compound, symmetry, system, theory, remark, mean electron mass [electron masses]
GaAl5SbAs5, Pm, -, PBEsol, -, 0.10
ScGe2SbS5, P3m1, "sheet, 1 layer", LDA, -, 1.28
Cd2Zn2Se3S, Fmm2, -, PBE, -, 0.08
K2Na2H4Se3S, Cm, -, PBEsol, -, 0.32
Hg4SnGeSe8, C2, -, PBE, -, 0.06
ScTaO4, "C2/m, #12", -, PBE, -, 0.94
ordered In0.75Ga0.25Te, "Pm, #6", "sheet, 2 layers", r2SCAN+rVV10, -, 0.18
ordered Al0.5In0.5BN2, "Cm, #8", -, PBEsol, -, 0.29
BiSbP2O8, "Pm, #6", -, PBEsol, doubtful, 0.55
ordered MgTe0.75S0.25, "Pm-3m, #221", -, PBEsol, -, 0.23
WMoTe4, C2/m, "sheet, 1 layer", rev-vdW-DF2, -, 0.46
ordered HgAl0.5In1.5Te4, "C2, #5", -, PBEsol+D3, -, 0.08